Computed values

1. Y₁₀PN [P2/m]: AM05 D(E) averaged from about 0.4 eV below to about 0.4 eV above EF 1.179 states/eV per atom